First-principles data

According to GGA-PBEsol, Pt2Au2Mg3Ag in R-3m has a mixing energy relative to PtAuAg2 and PtAuMg2 in the R-3m structure of -39.79 meV atom⁻¹.